Tl3Sr2PaTe6 (space group No. 12) was studied in r2SCAN+SOC, where its VB spin splitting equals 0.00 meV, its spin-splitting coefficient α_VB equals 0.00 eV Å, its SOC-induced conduction-band spin splitting equals 0.00 meV and its linear spin-splitting coefficient of the conduction band equals 0.00 eV Å.

La2Cr3O12 (space group Fddd) was studied in r2SCAN+SOC, where its VB spin splitting equals 0.00 meV, its spin-splitting coefficient α_VB equals 0.00 eV Å, its SOC-induced conduction-band spin splitting equals 0.00 meV and its linear spin-splitting coefficient of the conduction band equals 0.00 eV Å.

C14H15BrN2O2 (space group No. 5) was studied in r2SCAN+SOC, where its VB spin splitting equals 0.00 meV and its SOC-induced conduction-band spin splitting equals 0.00 meV.

Within r2SCAN+SOC, C15H6CuN7S (space group No. 31) is found to have a VB spin splitting of 0.00 meV and a SOC-induced conduction-band spin splitting of 3 meV.

Within r2SCAN+SOC, Ra(OH)Br (space group No. 62) is found to have a VB spin splitting of 0.00 meV, a spin-splitting coefficient α_VB of 0.00 eV Å, a SOC-induced conduction-band spin splitting of 0.00 meV and a linear spin-splitting coefficient of the conduction band of 0.00 eV Å.

Rb3VTe2S2 (space group No. 42) was studied in r2SCAN+SOC, where its VB spin splitting equals 15 meV, its spin-splitting coefficient α_VB equals 0.08 eV Å, its SOC-induced conduction-band spin splitting equals 0.00 meV and its linear spin-splitting coefficient of the conduction band equals 0.07 eV Å.

C19H30I2N5Rh (space group P1) was studied in r2SCAN+SOC, where its VB spin splitting equals 16 meV, its spin-splitting coefficient α_VB equals 0.11 eV Å, its SOC-induced conduction-band spin splitting equals 13 meV and its linear spin-splitting coefficient of the conduction band equals 0.06 eV Å.

Within r2SCAN+SOC, C7H6ClNO5 (space group No. 2) is found to have a VB spin splitting of 0.00 meV, a spin-splitting coefficient α_VB of 0.00 eV Å, a SOC-induced conduction-band spin splitting of 0.00 meV and a linear spin-splitting coefficient of the conduction band of 0.00 eV Å.

C11H16O5 (space group P-1) was studied in r2SCAN+SOC, where its VB spin splitting equals 0.00 meV, its spin-splitting coefficient α_VB equals 0.00 eV Å, its SOC-induced conduction-band spin splitting equals 0.00 meV and its linear spin-splitting coefficient of the conduction band equals 0.00 eV Å.

MgPtF6 (space group No. 148) was studied in r2SCAN+SOC, where its VB spin splitting equals 0.00 meV, its spin-splitting coefficient α_VB equals 0.00 eV Å, its SOC-induced conduction-band spin splitting equals 0.00 meV and its linear spin-splitting coefficient of the conduction band equals 0.00 eV Å.

Within r2SCAN+SOC, CsRbGa2As2O7 (space group No. 44) is found to have a VB spin splitting of 0.00 meV, a spin-splitting coefficient α_VB of 0.06 eV Å and a SOC-induced conduction-band spin splitting of 0.00 meV.

As2S3 (space group C2/m) was studied in r2SCAN+SOC, where its VB spin splitting equals 0.00 meV, its spin-splitting coefficient α_VB equals 0.00 eV Å, its SOC-induced conduction-band spin splitting equals 0.00 meV and its linear spin-splitting coefficient of the conduction band equals 0.00 eV Å.

Rb2K2SI2 (space group No. 139) was studied in r2SCAN+SOC, where its VB spin splitting equals 0.00 meV, its spin-splitting coefficient α_VB equals 0.00 eV Å, its SOC-induced conduction-band spin splitting equals 0.00 meV and its linear spin-splitting coefficient of the conduction band equals 0.00 eV Å.

Within r2SCAN+SOC, ordered LiHg0.5Cd0.5F3 (space group No. 8) is found to have a VB spin splitting of 27 meV, a spin-splitting coefficient α_VB of 0.19 eV Å and a SOC-induced conduction-band spin splitting of 0.00 meV.

Within r2SCAN+SOC, Cs3HSe2O8 (space group No. 15) is found to have a VB spin splitting of 0.00 meV, a spin-splitting coefficient α_VB of 0.00 eV Å, a SOC-induced conduction-band spin splitting of 0.00 meV and a linear spin-splitting coefficient of the conduction band of 0.00 eV Å.

Within r2SCAN+SOC, C6H4N6O8Pb3 (space group No. 15) is found to have a VB spin splitting of 0.00 meV, a spin-splitting coefficient α_VB of 0.00 eV Å, a SOC-induced conduction-band spin splitting of 0.00 meV and a linear spin-splitting coefficient of the conduction band of 0.00 eV Å.

Cs2ReOCl5 (space group No. 107) was studied in r2SCAN+SOC, where its VB spin splitting equals 0.00 meV and its SOC-induced conduction-band spin splitting equals 0.00 meV.

Within r2SCAN+SOC, La2Th2S7 (space group Imm2) is found to have a VB spin splitting of 0.00 meV and a SOC-induced conduction-band spin splitting of 0.00 meV.

Within r2SCAN+SOC, Cs2Rb4Zn2O5 (space group No. 12) is found to have a VB spin splitting of 0.00 meV, a spin-splitting coefficient α_VB of 0.00 eV Å, a SOC-induced conduction-band spin splitting of 0.00 meV and a linear spin-splitting coefficient of the conduction band of 0.00 eV Å.

Cs3InS3 (space group No. 12) was studied in r2SCAN+SOC, where its VB spin splitting equals 0.00 meV, its spin-splitting coefficient α_VB equals 0.00 eV Å, its SOC-induced conduction-band spin splitting equals 0.00 meV and its linear spin-splitting coefficient of the conduction band equals 0.00 eV Å.

C32H16Cl2N8Sn (space group No. 2) was studied in r2SCAN+SOC, where its VB spin splitting equals 0.00 meV, its spin-splitting coefficient α_VB equals 0.00 eV Å, its SOC-induced conduction-band spin splitting equals 0.00 meV and its linear spin-splitting coefficient of the conduction band equals 0.00 eV Å.

BeThN2 (space group Cmcm) was studied in r2SCAN+SOC, where its VB spin splitting equals 0.00 meV, its spin-splitting coefficient α_VB equals 0.00 eV Å, its SOC-induced conduction-band spin splitting equals 0.00 meV and its linear spin-splitting coefficient of the conduction band equals 0.00 eV Å.

Within r2SCAN+SOC, ordered Ba0.5Sr1.5Si (space group No. 26) is found to have a VB spin splitting of 0.00 meV, a spin-splitting coefficient α_VB of 0.08 eV Å, a SOC-induced conduction-band spin splitting of 0.00 meV and a linear spin-splitting coefficient of the conduction band of 0.07 eV Å.

Within r2SCAN+SOC, Ba2SiSe3S (space group No. 11) is found to have a VB spin splitting of 0.00 meV, a spin-splitting coefficient α_VB of 0.00 eV Å, a SOC-induced conduction-band spin splitting of 0.00 meV and a linear spin-splitting coefficient of the conduction band of 0.00 eV Å.

Within r2SCAN+SOC, InSbI4 (space group No. 12) is found to have a VB spin splitting of 0.00 meV, a spin-splitting coefficient α_VB of 0.00 eV Å, a SOC-induced conduction-band spin splitting of 0.00 meV and a linear spin-splitting coefficient of the conduction band of 0.00 eV Å.

CaBi2O4 (space group No. 160) was studied in r2SCAN+SOC, where its VB spin splitting equals 10 meV, its SOC-induced conduction-band spin splitting equals 19 meV and its linear spin-splitting coefficient of the conduction band equals 0.38 eV Å.

NiPt3O8 (space group No. 166) was studied in r2SCAN+SOC, where its VB spin splitting equals 0.00 meV, its spin-splitting coefficient α_VB equals 0.00 eV Å, its SOC-induced conduction-band spin splitting equals 0.00 meV and its linear spin-splitting coefficient of the conduction band equals 0.00 eV Å.

Within r2SCAN+SOC, Cs2AgCaBr5 (space group No. 36) is found to have a VB spin splitting of 0.00 meV, a spin-splitting coefficient α_VB of 0.07 eV Å and a SOC-induced conduction-band spin splitting of 0.00 meV.

Within r2SCAN+SOC, LiAcHf2N4 (space group Cmcm) is found to have a VB spin splitting of 0.00 meV, a spin-splitting coefficient α_VB of 0.00 eV Å, a SOC-induced conduction-band spin splitting of 0.00 meV and a linear spin-splitting coefficient of the conduction band of 0.00 eV Å.

LiSr2TcO6 (space group No. 14) was studied in r2SCAN+SOC, where its VB spin splitting equals 0.00 meV, its spin-splitting coefficient α_VB equals 0.00 eV Å, its SOC-induced conduction-band spin splitting equals 0.00 meV and its linear spin-splitting coefficient of the conduction band equals 0.00 eV Å.

Na3Sb3O6(AsO4)2 (space group P21/c) was studied in r2SCAN+SOC, where its VB spin splitting equals 0.00 meV, its spin-splitting coefficient α_VB equals 0.00 eV Å, its SOC-induced conduction-band spin splitting equals 0.00 meV and its linear spin-splitting coefficient of the conduction band equals 0.00 eV Å.

Within r2SCAN+SOC, K2Ag2HfS4 (space group C222) is found to have a VB spin splitting of 10 meV and a SOC-induced conduction-band spin splitting of 0.00 meV.